formula & symmetry & method & interband contribution to ε2 at 3 eV & interband contribution to ε2 at 5 eV \\
\hline
Ni3Ga2Al2 & R-3m & r²SCAN & 11 & 9.6 \\